Calculated properties

With r2SCAN, we obtain for MoW₂N₃ (R32, rhombohedral) a lattice parameter along the a axis of 4.953 Å and a c-axis length of 8.600 Å. With HSE03, we obtain for a freestanding sheet of SnSSe a computed bandgap energy of 1.50 eV. As measured, PbS (Fm-3m) has a work function of 4.8 eV. Calculations on the (110) surface of galena (PbS) (Fm-3m) (10.4 Å film) with optB86b-vdW yield a work function Φ of 4.39 eV. Calculations on the (001) surface of rock-salt GeC (Fm-3m) (19.5 Å film) with WC yield a computed bandgap energy of 0.00 eV. With PBEsol, we obtain for the (101̄1) surface plane of dirubidium carbonate (Rb₂CO₃) (P6₃/mcm, hexagonal) (thickness t = 4.1 Å) a surface energy of 0.10 J m-2. Calculations on MgHf₂O₅ (Cmcm, orthorhombic) with MACE-MPA-0+D3(BJ) (machine-learned potential) yield a mean atomic volume of 13.3 A^3/atom. Calculations on the neutral V_Cl defect in rhombohedral chromium trichloride (R3̄, rhombohedral) (supercell size: 32 atoms) with LDA (remark: doubtful) yield a total spin magnetic moment of the cell of 0.036 Bohr magnetons and a largest on-site spin moment of 3.139 Bohr magnetons. Calculations on Cd₄HgSe₅ (Imm2, orthorhombic) with PET-OMat-S+D3(BJ) (machine-learned potential) yield a ΔEf of -0.47 eV/atom.